Computed values

* chalcopyrite SnMgSb2(100): r2SCAN meta-GGA surface energy per unit area 0.52 J m-2
* PdCs2I2Cl4(101) (No. 139): r2SCAN+rVV10 (remark: may be polar) surface energy per unit area 0.30 J m-2
* Bi2Mg2La(01-11) (No. 164): r2SCAN+rVV10 surface energy per unit area 0.55 J m-2
* Os3Tc2C(10-12) (No. 187): r2SCAN meta-GGA surface energy per unit area 3.58 J m-2
* PdSr4H3O3(114) (No. 107): r2SCAN+rVV10 surface energy per unit area 0.85 J m-2
* Sn2YLaO7(011) (No. 74): r2SCAN meta-GGA (remark: may be polar) surface energy per unit area 1.62 J m-2
* KTaSb2O6 (Pa-3), (111) surface: r2SCAN meta-GGA (remark: perhaps lowered by a distortion) surface energy per unit area 0.63 J m-2
* Co3Mn(021) (No. 65): r2SCAN meta-GGA surface energy per unit area 2.63 J m-2
* CuFe4AlS8 (F-43m), (100) surface: r2SCAN meta-GGA surface energy per unit area 0.30 J m-2
* V2CaO6(20-1) (No. 12): r2SCAN meta-GGA surface energy per unit area 0.62 J m-2
* Al4GaN5(11-26) (No. 160): r2SCAN meta-GGA surface energy per unit area 2.68 J m-2
* ThPd6O8(111) (No. 225): r2SCAN meta-GGA surface energy per unit area 1.68 J m-2